Formula, Space group, Case, Theory, Remark, Electron affinity [eV]
Ge2SiC, P3m1, "(11-20) surface, 7.1 Å film", DFT (PBEsol), -, 4.57
monoclinic In3Se2S, Cm, "two-dimensional crystal, 1L", PBE0@PBE, doubtful, 3.88
trigonal MgCdS2 (magnesium cadmium sulfide), P3m1, "(11-20) surface plane, d_slab = 8.2 Å", LAK, -, 3.59
SiO2, -, "film with its surfaces parallel to the (100) planes, around 8 angstroms thick, outermost oxygen swapped out for sulfur", HSEsol, -, 3.40
Ga2AlP3, Imm2, "(010) surface, 11.7 Å film", MS2, -, 4.35
orthorhombic Cd4ZnS3Se2 (100) surface, Imm2, d_slab = 8.2 Å, DFT (LDA), -, 4.36
orthorhombic AlGa2N3 (aluminum gallium nitride), Imm2, "(100) surface plane, d_slab = 4.7 Å", PBE+D3(BJ), -, 4.00
trigonal MoSeTe, P3m1, "two-dimensional crystal, 4-layer", DFT (LDA), doubtful, 5.08